BiGaO₄ (space group Cmmm, no. 65) was studied in DFT-r2SCAN, where its shear modulus μ equals 82 GPa and its Young's modulus (Y) equals 215 GPa.
Within DFT-r2SCAN, Ba2Ni2Ag (space group P-3m1) is found to have a shear modulus μ of 9 GPa and a Young's modulus (Y) of 23 GPa.
Within DFT-r2SCAN, IrO₆V₂ (space group P4₂/mnm, no. 136) is found to have a shear modulus μ of 99 GPa and a Young's modulus (Y) of 264 GPa.
As₂O₂Se (space group P1, no. 1) was studied in r2SCAN+rVV10, where its shear modulus μ equals 10 GPa and its Young's modulus (Y) equals 25 GPa.